bare Ru(0001) surface, C atom (in C6H18N3Si; bonded to 3 H and N; C-N 1.45 Å) of reacted SiH(NMe2)3 (split into C6H18N3Si (on Ru) and H (on Ru)), adsorbed at a surface density of 0.99 × 10¹⁴ per cm²
functional: r2SCAN+rVV10
remark: other products may be lower
shortest C–H bond: 1.09 Å
distance from C to its farthest bonded H neighbor: 1.10 Å
height h above the top non-H atom of the adsorbate-free slab: 3.7 Å

amorphous SiO2 with 4.1 OH groups/nm², C atom (in a molecule with no bond to the surface; bonded to 2 H, O and C) of intact adsorbed EtOH, adsorbed at a surface density of 0.69 × 10¹⁴ per cm²
functional: r2SCAN+rVV10
remark: one small patch, and a learned potential made the glass; the surface is metastable, as it has a lower form
shortest C–H bond: 1.09 Å
distance from C to its farthest bonded H neighbor: 1.10 Å
C–O bond length: 1.44 Å
carbon–carbon bond length: 1.51 Å
height h above the top non-H atom of the adsorbate-free slab: -0.2 Å

bare Mo(110) surface, C atom (in C4H10Ga; bonded to 3 H and C; C-C 1.52 Å) of reacted GaEt3 (split into C4H10Ga (on Mo) and C2H5 (on Mo)), adsorbed at a surface density of 0.89 × 10¹⁴ per cm²
functional: r2SCAN+rVV10
remark: other products may be lower
shortest C–H bond: 1.09 Å
distance from C to its farthest bonded H neighbor: 1.10 Å
height h above the top non-H atom of the adsorbate-free slab: 3.5 Å